Calculations on cubic Lu3InS4 (Pm-3m) with DFT-LDA (remark: doubtful: it includes the strain energy of another functional's geometry) yield a formation energy of -1.6 eV/atom.